DFT results

With PBEsol on r2SCAN geometries, we obtain for Al on Ga's site at the I2 stacking fault on (0001) in GaN (space group P6₃mc) (defect charge of 0) (remark: not checked against measurements) a ΔE_seg (site adjacent to the fault plane, nearest position, negative = segregation favored) of 0.014 eV and a segregation energy at the lowest-energy site near the fault (negative = bound) of 0.001 eV.